First-principles data

| formula | symmetry | system | theory | remark | substitutional energy [eV] |
|---|---|---|---|---|---|
| CrTaO4 | Cmmm | Ru substituting for Ta, 1 in 4 | PW91 | doubtful: it includes the strain energy of another functional's geometry | 5.58 |